the aqueous conversion of [Ca(C3H2O4)(H2O)7] (square antiprismatic, singlet, ligand bound by 1 carboxyl O) to [Ca(C3H2O4)(H2O)6] (capped trigonal prismatic, singlet, ligand bound by 1 carboxyl O) (balanced by liquid water; ligand, in any protonation state: malonate) was studied in PBE0-D3(BJ)/SMD//B3LYP-D4 with no outer waters (remark: not checked against measurements), where its standard ΔG at 25 °C equals -4.2 kJ mol⁻¹.

the aqueous conversion of [CeF(OH)(H2O)6]²⁺ (square antiprismatic, singlet) to [CeF(OH)(H2O)5]²⁺ (capped trigonal prismatic, singlet) (balanced by liquid water) was studied in ωB97M-V/SMD//B3LYP-D4 with no outer waters (remark: not checked against measurements), where its standard ΔG at 25 °C equals 0.4 kJ mol⁻¹.

Within ωB97M-V/SMD//B3LYP-D4 with no outer waters, the aqueous conversion of [Pd(C6H4N3)(H2O)3]⁺ (square planar, singlet, ligand bound by 1 ring N) to [Pd(C6H5N3)(OH)(H2O)2]⁺ (square planar, singlet, ligand bound by 1 ring N, protonated at ring N) (balanced by liquid water; ligand, in any protonation state: benzotriazole) (remark: not checked against measurements) is found to have a standard ΔG at 25 °C of -4.3 kJ mol⁻¹.

Within PBE0-D3(BJ)/SMD//B3LYP-D4 with no outer waters, the aqueous conversion of [La(NH2OH)(H2O)7]³⁺ (dodecahedral, singlet, ligand bound by 1 O on N, protonated at amine N) to [La(NH2OH)(H2O)8]³⁺ (capped square antiprismatic, singlet, ligand bound by 1 O on NH, protonated at coordinated O on N) (balanced by liquid water; ligand, in any protonation state: hydroxylamine) (remark: not checked against measurements) is found to have a standard ΔG at 25 °C of 5.3 kJ mol⁻¹.

Within r2SCAN-D4/SMD//B3LYP-D4 with no outer waters, the aqueous conversion of [ScCl(H2O)7]²⁺ (square antiprismatic, singlet) to [ScCl(H2O)6]²⁺ (pentagonal bipyramidal, singlet) (balanced by liquid water) (remark: not checked against measurements) is found to have a standard ΔG at 25 °C of -7.5 kJ mol⁻¹.

the aqueous conversion of [Fe(C3H7NO2)(OH)(H2O)4]²⁺ (octahedral, sextet, ligand bound by 1 carboxyl O, protonated at amine N) to [Fe(C3H7NO2)(OH)(H2O)3]²⁺ (octahedral, sextet, ligand bound by 2 carboxyl O, protonated at amine N) (balanced by liquid water; ligand, in any protonation state: L-alaninate) was studied in PBE0-D3(BJ)/SMD//B3LYP-D4 with no outer waters (remark: not checked against measurements), where its standard ΔG at 25 °C equals 9.1 kJ mol⁻¹.

the aqueous conversion of [Zn(C6H5O7)(OH)(H2O)]²⁻ (distorted trigonal bipyramidal, singlet, ligand bound by 1 alcohol OH and 2 carboxyl O, protonated at coordinated alcohol O) to [Zn(C6H5O7)(OH)(H2O)2]²⁻ (square pyramidal, singlet, ligand bound by 1 alcohol OH and 1 carboxyl O, protonated at coordinated alcohol O) (balanced by liquid water; ligand, in any protonation state: citrate) was studied in LC-ωPBE-D3(BJ)/SMD//B3LYP-D4 with no outer waters (remark: not checked against measurements), where its standard ΔG at 25 °C equals 33.7 kJ mol⁻¹.

Within PBE0-D3(BJ)/SMD//B3LYP-D4 with no outer waters, the aqueous conversion of [CeF2(OH)(H2O)2] (distorted trigonal bipyramidal, doublet) to [CeF2(OH)(H2O)] (tetrahedral, doublet) (balanced by liquid water) (remark: not checked against measurements) is found to have a standard ΔG at 25 °C of 1.2 kJ mol⁻¹.

the aqueous conversion of [Co(C4H4O6)(H2O)3] (octahedral, quartet, ligand bound by 1 alcohol OH and 2 carboxyl O, protonated at alcohol O and coordinated alcohol O) to [Co(C4H4O6)(H2O)5] (octahedral, quartet, ligand bound by 1 carboxyl O, protonated at alcohol O ×2) (balanced by liquid water; ligand, in any protonation state: L-tartrate) was studied in PBE0-D3(BJ)/SMD//B3LYP-D4 with no outer waters (remark: not checked against measurements), where its standard ΔG at 25 °C equals 7.2 kJ mol⁻¹.

the aqueous conversion of [Fe(CN)5(H2O)]³⁻ (octahedral, singlet, ligand bound by 5 C) to [Fe(CN)5]³⁻ (square pyramidal, singlet, ligand bound by 5 C) (balanced by liquid water; ligand, in any protonation state: cyanide) was studied in r2SCAN-D4/SMD//B3LYP-D4 with no outer waters (remark: not checked against measurements; a species may have a lower form), where its standard ΔG at 25 °C equals 29.6 kJ mol⁻¹.

the aqueous conversion of [Ta(H2PO4)2(OH)3(H2O)] (octahedral, singlet, ligand bound by 2 phosphoryl O, protonated at phosphoryl O ×4) to [Ta(H2PO4)2(OH)3] (octahedral, singlet, ligand bound by 3 phosphoryl O, protonated at phosphoryl O ×4) (balanced by liquid water; ligand, in any protonation state: phosphate) was studied in ωB97M-V/SMD//B3LYP-D4 with no outer waters (remark: not checked against measurements), where its standard ΔG at 25 °C equals 21.2 kJ mol⁻¹.

the aqueous conversion of [Zn(C2O4)(H2O)4] (octahedral, singlet, ligand bound by 2 carboxyl O) to [Zn(C2O4)(H2O)3] (trigonal bipyramidal, singlet, ligand bound by 2 carboxyl O) (balanced by liquid water; ligand, in any protonation state: oxalate) was studied in r2SCAN-D4/SMD//B3LYP-D4 with no outer waters (remark: not checked against measurements), where its standard ΔG at 25 °C equals 4.0 kJ mol⁻¹.

Within LC-ωPBE-D3(BJ)/SMD//B3LYP-D4 with no outer waters, the aqueous conversion of [MoOF(OH)2(H2O)2] (distorted octahedral, doublet) to [MoOF(OH)2(H2O)] (trigonal bipyramidal, doublet) (balanced by liquid water) (remark: not checked against measurements) is found to have a standard ΔG at 25 °C of 4.4 kJ mol⁻¹.

the aqueous conversion of [Ni(NO3)(OH)(H2O)4] (octahedral, triplet, ligand bound by 1 O) to [Ni(NO3)(OH)(H2O)3] (square pyramidal, triplet, ligand bound by 1 O) (balanced by liquid water; ligand, in any protonation state: nitrate) was studied in r2SCAN-D4/SMD//B3LYP-D4 with no outer waters (remark: not checked against measurements), where its standard ΔG at 25 °C equals 14.2 kJ mol⁻¹.

the aqueous conversion of [Ga(C2H3N3)(OH)(H2O)4]²⁺ (octahedral, singlet, ligand bound by 1 ring N, protonated at ring N) to [Ga(C2H3N3)(OH)(H2O)3]²⁺ (trigonal bipyramidal, singlet, ligand bound by 1 ring N, protonated at ring N) (balanced by liquid water; ligand, in any protonation state: 1,2,4-triazole) was studied in r2SCAN-D4/SMD//B3LYP-D4 with no outer waters (remark: not checked against measurements), where its standard ΔG at 25 °C equals 21.9 kJ mol⁻¹.

Within PBE0-D3(BJ)/SMD//B3LYP-D4 with no outer waters, the aqueous conversion of [As(C6H4O2)(OH)] (trigonal pyramidal, singlet, ligand bound by 2 phenolic O) to [As(C6H5O2)(OH)2] (trigonal pyramidal, singlet, ligand bound by 1 phenolic O, protonated at phenolic O) (balanced by liquid water; ligand, in any protonation state: catecholate) (remark: not checked against measurements) is found to have a standard ΔG at 25 °C of 20.7 kJ mol⁻¹.